Calculated properties

* SrMg6Al2 (P4/mmm, No. 123): rev-vdW-DF2 density of electronic states g(E) within roughly 0.4 eV on either side of the Fermi level 0.417 states/eV per atom
* Zr2Nb2Fe4As3P (Pm, No. 6): GGA-PBEsol density of electronic states g(E) within roughly 0.4 eV on either side of the Fermi level 0.721 states/eV per atom, mixing energy relative to ZrNbFe2P2 and ZrNbFe2As2 in the Pmn21 structure 4.066 meV atom⁻¹
* SrPt3P (Pm, No. 6): r²SCAN density of electronic states g(E) within roughly 0.4 eV on either side of the Fermi level 0.479 states/eV per atom
* SrCaBi6 (P4/mmm, No. 123), neutral calcium vacancy defect, 32 atoms/cell: r²SCAN (remark: doubtful) density of electronic states g(E) within roughly 0.4 eV on either side of the Fermi level 0.514 states/eV per atom
* Fe5Co3B8 (Pmm2, No. 25), manganese-for-iron substitution (site 2 of 5), 20% Mn-doped: HSE density of electronic states g(E) within roughly 0.4 eV on either side of the Fermi level 0.232 states/eV per atom, spin polarisation near the Fermi level -11.65 %, net spin magnetisation per cell 12.69 Bohr magnetons, largest single-site spin moment (m_max) 2.880 Bohr magnetons
* Ga3Al5N7As (Cm, No. 8), neutral nitrogen vacancy defect (site 1 of 7), 32 atoms/cell: GGA-PBEsol density of electronic states g(E) within roughly 0.4 eV on either side of the Fermi level 0.108 states/eV per atom
* Ca5Mg (P4/mmm): TM density of electronic states g(E) within roughly 0.4 eV on either side of the Fermi level 1.075 states/eV per atom
* Sc2FePt (Fm-3m, No. 225): r²SCAN density of electronic states g(E) within roughly 0.4 eV on either side of the Fermi level 0.413 states/eV per atom
* Sc2Zn (Pnma, No. 62): HSE density of electronic states g(E) within roughly 0.4 eV on either side of the Fermi level 0.401 states/eV per atom
* MnTe2 (Cmcm, No. 63), neutral carbon interstitial, 24 atoms/cell: vdW-DF2 density of electronic states g(E) within roughly 0.4 eV on either side of the Fermi level 0.439 states/eV per atom, net spin magnetisation per cell 0.085 Bohr magnetons, largest single-site spin moment (m_max) 3.104 Bohr magnetons
* MgSc6Ir5 (C2/m, No. 12): r²SCAN density of electronic states g(E) within roughly 0.4 eV on either side of the Fermi level 0.338 states/eV per atom
* D022 VPd3 (I4/mmm), Mo substituting for V, 1 in 8: r²SCAN density of electronic states g(E) within roughly 0.4 eV on either side of the Fermi level 0.843 states/eV per atom, spin polarisation near the Fermi level 36.07 %, largest single-site spin moment (m_max) 1.644 Bohr magnetons
* IrCu2Al4 (Cmmm), neutral Ir vacancy, 28-atom cell: r2SCAN+SOC density of electronic states g(E) within roughly 0.4 eV on either side of the Fermi level 0.223 states/eV per atom
* WSTe (F-43m, No. 216): r²SCAN (remark: doubtful: the cell's symmetry or starting geometry may have kept it from a lower structure) density of electronic states g(E) within roughly 0.4 eV on either side of the Fermi level 0.641 states/eV per atom
* Mo6PtGa (Pm-3, No. 200): r2SCAN-L (remark: doubtful: the average over energy may be far from the value at the Fermi level itself, and can even change the other way) density of electronic states g(E) within roughly 0.4 eV on either side of the Fermi level 0.716 states/eV per atom
* TiNb4WC4 (P-1), neutral Nb vacancy (site 1 of 2), 30-atom cell: r2SCAN+SOC density of electronic states g(E) within roughly 0.4 eV on either side of the Fermi level 0.392 states/eV per atom
* FeNi7 (P4/mmm, No. 123), neutral iron antisite on the nickel site (site 3 of 3), 32 atoms/cell: GGA-PBEsol density of electronic states g(E) within roughly 0.4 eV on either side of the Fermi level 1.128 states/eV per atom, spin polarisation near the Fermi level -56.90 %, net spin magnetisation per cell 30.4 Bohr magnetons, largest single-site spin moment (m_max) 2.821 Bohr magnetons
* WVS2Se2 (P3m1, No. 156), neutral vanadium antisite on the tungsten site (next to 3 S and 3 Se), 36 atoms/cell: r2SCAN+rVV10 density of electronic states g(E) within roughly 0.4 eV on either side of the Fermi level 0.279 states/eV per atom, spin polarisation near the Fermi level -24.15 %, net spin magnetisation per cell 6.168 Bohr magnetons, largest single-site spin moment (m_max) 1.002 Bohr magnetons
* La2Rh3PtP4 (C222, No. 21), neutral lanthanum vacancy defect, 30 atoms/cell: rev-vdW-DF2 density of electronic states g(E) within roughly 0.4 eV on either side of the Fermi level 0.539 states/eV per atom
* TaNb14Mo (P4/mmm, No. 123), neutral niobium vacancy defect (site 5 of 5), 32 atoms/cell: r2SCAN+SOC density of electronic states g(E) within roughly 0.4 eV on either side of the Fermi level 1.178 states/eV per atom
* SrMg2Ir4Si4 (I-42m, No. 121), neutral iridium vacancy defect, 33 atoms/cell: r²SCAN density of electronic states g(E) within roughly 0.4 eV on either side of the Fermi level 0.318 states/eV per atom
* Sc6P2As3Sb (C2/m, No. 12), tin-for-phosphorus substitution, 1 of 6 replaced: r2SCAN+SOC density of electronic states g(E) within roughly 0.4 eV on either side of the Fermi level 0.198 states/eV per atom
* HfN (P6_3/mmc, No. 194), neutral hafnium vacancy defect, 36 atoms/cell: r²SCAN density of electronic states g(E) within roughly 0.4 eV on either side of the Fermi level 0.231 states/eV per atom
* Cu3Au-type VPt3: LDA density of electronic states g(E) within roughly 0.4 eV on either side of the Fermi level 1.046 states/eV per atom, spin polarisation near the Fermi level 67.72 %, largest single-site spin moment (m_max) 1.472 Bohr magnetons; vs experimental value: VPt3 (phase not stated): ordered moment 1 μB (for V, 1.7 K, atomically ordered)